Simulation summary

AMSET without the carriers' screening of phonons (r2SCAN's bands fitted to HSE06's, with spin-orbit coupling) predicts that SrAg2GeSe4 (No. 23) has a share of polar phonons in the pure crystal's scattering of electrons at 600 K of 97 %, a ratio of the best axis's peak power factor with electrons at 600 K by AMSET to the worst axis's at that doping of 1.7, a peak power factor with electrons at 600 K by AMSET along the best axis of 5.9 μW/(cm K²), a conductivity with 10¹⁹ electrons per cm³ at 600 K by AMSET of 65 S/cm and a mobility with 10¹⁹ electrons per cm³ at 600 K by AMSET of 40 cm²/(V s).
AMSET without the carriers' screening of phonons (r2SCAN's bands fitted to HSE06's, with spin-orbit coupling) predicts that SrGeSe2 (No. 26) has a share of polar phonons in the pure crystal's scattering of electrons at 600 K of 96 %, a ratio of the best axis's peak power factor with electrons at 600 K by AMSET to the worst axis's at that doping of 3.6, a peak power factor with electrons at 600 K by AMSET along the best axis of 7.7 μW/(cm K²), a conductivity with 10¹⁹ electrons per cm³ at 600 K by AMSET of 53 S/cm and a mobility with 10¹⁹ electrons per cm³ at 600 K by AMSET of 33 cm²/(V s).
AMSET without the carriers' screening of phonons (r2SCAN's bands fitted to HSE06's, with spin-orbit coupling) gives Ca3PbSe4 (Pmmm) a share of polar phonons in the pure crystal's scattering of electrons at 600 K of 96 %, a ratio of the best axis's peak power factor with electrons at 600 K by AMSET to the worst axis's at that doping of 64.8, a peak power factor with electrons at 600 K by AMSET along the best axis of 56.5 μW/(cm K²), a conductivity with 10¹⁹ electrons per cm³ at 600 K by AMSET of 32 S/cm and a mobility with 10¹⁹ electrons per cm³ at 600 K by AMSET of 20 cm²/(V s).
AMSET without the carriers' screening of phonons (r2SCAN's bands fitted to HSE06's, with spin-orbit coupling) predicts that ilmenite-type CuVO3 (R-3) has a share of polar phonons in the pure crystal's scattering of electrons at 600 K of 89 %, a ratio of the best axis's peak power factor with electrons at 600 K by AMSET to the worst axis's at that doping of 3.3, a peak power factor with electrons at 600 K by AMSET along the best axis of 13.3 μW/(cm K²), a conductivity with 10¹⁹ electrons per cm³ at 600 K by AMSET of 3 S/cm and a mobility with 10¹⁹ electrons per cm³ at 600 K by AMSET of 2 cm²/(V s).
AMSET without the carriers' screening of phonons (r2SCAN's bands fitted to HSE06's, with spin-orbit coupling) gives NaAlSe2 (No. 140) a share of polar phonons in the pure crystal's scattering of electrons at 600 K of 98 %, a ratio of the best axis's peak power factor with electrons at 600 K by AMSET to the worst axis's at that doping of 1.1, a peak power factor with electrons at 600 K by AMSET along the best axis of 1.9 μW/(cm K²), a conductivity with 10¹⁹ electrons per cm³ at 600 K by AMSET of 44 S/cm and a mobility with 10¹⁹ electrons per cm³ at 600 K by AMSET of 28 cm²/(V s).
AMSET without the carriers' screening of phonons (r2SCAN's bands fitted to HSE06's, with spin-orbit coupling) predicts that CaBi2Te4 (R-3m) has a share of polar phonons in the pure crystal's scattering of electrons at 600 K of 96 %, a ratio of the best axis's peak power factor with electrons at 600 K by AMSET to the worst axis's at that doping of 11.3, a peak power factor with electrons at 600 K by AMSET along the best axis of 6.7 μW/(cm K²), a conductivity with 10¹⁹ electrons per cm³ at 600 K by AMSET of 159 S/cm and a mobility with 10¹⁹ electrons per cm³ at 600 K by AMSET of 89 cm²/(V s).
AMSET without the carriers' screening of phonons (r2SCAN's bands fitted to HSE06's, with spin-orbit coupling) gives Cu2ZrSe2S (No. 12) a share of polar phonons in the pure crystal's scattering of electrons at 600 K of 96 %, a ratio of the best axis's peak power factor with electrons at 600 K by AMSET to the worst axis's at that doping of 29.2, a peak power factor with electrons at 600 K by AMSET along the best axis of 24.2 μW/(cm K²), a conductivity with 10¹⁹ electrons per cm³ at 600 K by AMSET of 24 S/cm and a mobility with 10¹⁹ electrons per cm³ at 600 K by AMSET of 15 cm²/(V s).
AMSET without the carriers' screening of phonons (r2SCAN's bands fitted to HSE06's, with spin-orbit coupling) predicts that Bi2GeTe4 (No. 166) has a share of polar phonons in the pure crystal's scattering of electrons at 600 K of 95 %, a ratio of the best axis's peak power factor with electrons at 600 K by AMSET to the worst axis's at that doping of 3.4, a peak power factor with electrons at 600 K by AMSET along the best axis of 13.5 μW/(cm K²), a conductivity with 10¹⁹ electrons per cm³ at 600 K by AMSET of 247 S/cm and a mobility with 10¹⁹ electrons per cm³ at 600 K by AMSET of 115 cm²/(V s).
AMSET without the carriers' screening of phonons (r2SCAN's bands fitted to HSE06's, with spin-orbit coupling) gives Bi2SnS4 (No. 166) a share of polar phonons in the pure crystal's scattering of electrons at 600 K of 96 %, a ratio of the best axis's peak power factor with electrons at 600 K by AMSET to the worst axis's at that doping of 16.0, a peak power factor with electrons at 600 K by AMSET along the best axis of 4.1 μW/(cm K²), a conductivity with 10¹⁹ electrons per cm³ at 600 K by AMSET of 56 S/cm and a mobility with 10¹⁹ electrons per cm³ at 600 K by AMSET of 35 cm²/(V s).
AMSET (r2SCAN's bands fitted to HSE06's, with spin-orbit coupling) gives In4Se3 (No. 58) (temperature: 600, bands: hse06, carriers: electrons, doping: 19) a share of polar phonons in the pure crystal's scattering of electrons at 600 K of 97 %, a rate at which polar phonons scatter electrons in the pure crystal at 600 K of 82.1 per ps and a Seebeck coefficient with 10¹⁹ electrons per cm³ at 600 K by AMSET of -193 μV/K.
AMSET without the carriers' screening of phonons (r2SCAN's bands fitted to HSE06's, with spin-orbit coupling) gives LaZn3As3 (No. 62) a share of polar phonons in the pure crystal's scattering of electrons at 600 K of 99 %, a ratio of the best axis's peak power factor with electrons at 600 K by AMSET to the worst axis's at that doping of 4.5, a peak power factor with electrons at 600 K by AMSET along the best axis of 17.3 μW/(cm K²), a conductivity with 10¹⁹ electrons per cm³ at 600 K by AMSET of 90 S/cm and a mobility with 10¹⁹ electrons per cm³ at 600 K by AMSET of 56 cm²/(V s).
r2SCAN predicts that Ag2ZnGeTe4 (No. 82) (temperature: 600, carriers: electrons, doping: 19) has a share of polar phonons in the pure crystal's scattering of electrons at 600 K of 85 %, a rate at which polar phonons scatter electrons in the pure crystal at 600 K of 28.7 per ps, an electrons' deformation potential of 4.9 eV, an electronic permittivity, as AMSET was given it of 11.8 and a static permittivity, as AMSET was given it of 13.9.
AMSET without the carriers' screening of phonons (r2SCAN's bands fitted to HSE06's, with spin-orbit coupling) gives BaCuScS3 (No. 63) a share of polar phonons in the pure crystal's scattering of electrons at 600 K of 100 %, a ratio of the best axis's peak power factor with electrons at 600 K by AMSET to the worst axis's at that doping of 3.9, a peak power factor with electrons at 600 K by AMSET along the best axis of 7.4 μW/(cm K²), a conductivity with 10¹⁹ electrons per cm³ at 600 K by AMSET of 15 S/cm and a mobility with 10¹⁹ electrons per cm³ at 600 K by AMSET of 10 cm²/(V s).
AMSET without the carriers' screening of phonons (r2SCAN's bands fitted to HSE06's, with spin-orbit coupling) predicts that ordered ZnSiAs0.5P1.5 (No. 5) has a share of polar phonons in the pure crystal's scattering of electrons at 600 K of 90 %, a ratio of the best axis's peak power factor with electrons at 600 K by AMSET to the worst axis's at that doping of 1.2, a peak power factor with electrons at 600 K by AMSET along the best axis of 43.6 μW/(cm K²), a conductivity with 10¹⁹ electrons per cm³ at 600 K by AMSET of 140 S/cm and a mobility with 10¹⁹ electrons per cm³ at 600 K by AMSET of 87 cm²/(V s).
AMSET without the carriers' screening of phonons (r2SCAN's bands fitted to HSE06's, with spin-orbit coupling) gives Al2GeTe (No. 122) a share of polar phonons in the pure crystal's scattering of electrons at 600 K of 89 %, a ratio of the best axis's peak power factor with electrons at 600 K by AMSET to the worst axis's at that doping of 1.8, a peak power factor with electrons at 600 K by AMSET along the best axis of 35.8 μW/(cm K²), a conductivity with 10¹⁹ electrons per cm³ at 600 K by AMSET of 101 S/cm and a mobility with 10¹⁹ electrons per cm³ at 600 K by AMSET of 63 cm²/(V s).
AMSET without the carriers' screening of phonons (r2SCAN's bands fitted to HSE06's, with spin-orbit coupling) gives Y3GaS6 (Cmc21) a share of polar phonons in the pure crystal's scattering of electrons at 600 K of 98 %, a ratio of the best axis's peak power factor with electrons at 600 K by AMSET to the worst axis's at that doping of 2.6, a peak power factor with electrons at 600 K by AMSET along the best axis of 10.6 μW/(cm K²), a conductivity with 10¹⁹ electrons per cm³ at 600 K by AMSET of 9 S/cm and a mobility with 10¹⁹ electrons per cm³ at 600 K by AMSET of 5 cm²/(V s).
AMSET without the carriers' screening of phonons (r2SCAN's bands fitted to HSE06's, with spin-orbit coupling) predicts that Bi3InS6 (No. 160) has a share of polar phonons in the pure crystal's scattering of electrons at 600 K of 90 %, a ratio of the best axis's peak power factor with electrons at 600 K by AMSET to the worst axis's at that doping of 836.5, a peak power factor with electrons at 600 K by AMSET along the best axis of 4.5 μW/(cm K²), a conductivity with 10¹⁹ electrons per cm³ at 600 K by AMSET of 48 S/cm and a mobility with 10¹⁹ electrons per cm³ at 600 K by AMSET of 30 cm²/(V s).
AMSET without the carriers' screening of phonons (r2SCAN's bands fitted to HSE06's, with spin-orbit coupling) predicts that CuAu-ordered CuInS2 (No. 115) has a share of polar phonons in the pure crystal's scattering of electrons at 600 K of 94 %, a ratio of the best axis's peak power factor with electrons at 600 K by AMSET to the worst axis's at that doping of 1.0, a peak power factor with electrons at 600 K by AMSET along the best axis of 7.0 μW/(cm K²), a conductivity with 10¹⁹ electrons per cm³ at 600 K by AMSET of 232 S/cm and a mobility with 10¹⁹ electrons per cm³ at 600 K by AMSET of 145 cm²/(V s).
AMSET without the carriers' screening of phonons (r2SCAN's bands fitted to HSE06's, with spin-orbit coupling) gives ordered Cd0.8Zn0.2Se (No. 160) a share of polar phonons in the pure crystal's scattering of electrons at 600 K of 97 %, a ratio of the best axis's peak power factor with electrons at 600 K by AMSET to the worst axis's at that doping of 1.0, a peak power factor with electrons at 600 K by AMSET along the best axis of 4.0 μW/(cm K²), a conductivity with 10¹⁹ electrons per cm³ at 600 K by AMSET of 194 S/cm and a mobility with 10¹⁹ electrons per cm³ at 600 K by AMSET of 121 cm²/(V s).
AMSET without the carriers' screening of phonons (r2SCAN's bands fitted to HSE06's, with spin-orbit coupling) gives SrMg2P2 (No. 164) a share of polar phonons in the pure crystal's scattering of electrons at 600 K of 96 %, a ratio of the best axis's peak power factor with electrons at 600 K by AMSET to the worst axis's at that doping of 4.0, a peak power factor with electrons at 600 K by AMSET along the best axis of 25.5 μW/(cm K²), a conductivity with 10¹⁹ electrons per cm³ at 600 K by AMSET of 35 S/cm and a mobility with 10¹⁹ electrons per cm³ at 600 K by AMSET of 22 cm²/(V s).
AMSET without the carriers' screening of phonons (r2SCAN's bands fitted to HSE06's, with spin-orbit coupling) predicts that ZnIn2GeN4 (I-42m) has a share of polar phonons in the pure crystal's scattering of electrons at 600 K of 95 %, a ratio of the best axis's peak power factor with electrons at 600 K by AMSET to the worst axis's at that doping of 1.1, a peak power factor with electrons at 600 K by AMSET along the best axis of 4.8 μW/(cm K²), a conductivity with 10¹⁹ electrons per cm³ at 600 K by AMSET of 239 S/cm and a mobility with 10¹⁹ electrons per cm³ at 600 K by AMSET of 149 cm²/(V s).
AMSET without the carriers' screening of phonons (r2SCAN's bands fitted to HSE06's, with spin-orbit coupling) gives BaCuScTe3 (No. 63) a share of polar phonons in the pure crystal's scattering of electrons at 600 K of 99 %, a ratio of the best axis's peak power factor with electrons at 600 K by AMSET to the worst axis's at that doping of 5.4, a peak power factor with electrons at 600 K by AMSET along the best axis of 11.1 μW/(cm K²), a conductivity with 10¹⁹ electrons per cm³ at 600 K by AMSET of 27 S/cm and a mobility with 10¹⁹ electrons per cm³ at 600 K by AMSET of 17 cm²/(V s).
AMSET without the carriers' screening of phonons (r2SCAN's bands fitted to HSE06's, with spin-orbit coupling) gives AgGa5Te8 (No. 111) (temperature: 600, bands: hse06, carriers: electrons, doping: 19) a share of polar phonons in the pure crystal's scattering of electrons at 600 K of 92 %, a rate at which polar phonons scatter electrons in the pure crystal at 600 K of 39.9 per ps, a conductivity with 10¹⁹ electrons per cm³ at 600 K by AMSET of 160 S/cm and a Seebeck coefficient with 10¹⁹ electrons per cm³ at 600 K by AMSET of -284 μV/K.
AMSET without the carriers' screening of phonons (r2SCAN's bands fitted to HSE06's, with spin-orbit coupling) predicts that AgZnInTe3 (No. 20) (temperature: 600, bands: hse06, carriers: electrons, doping: 19) has a share of polar phonons in the pure crystal's scattering of electrons at 600 K of 94 %, a rate at which polar phonons scatter electrons in the pure crystal at 600 K of 35.6 per ps and a Seebeck coefficient with 10¹⁹ electrons per cm³ at 600 K by AMSET of -126 μV/K.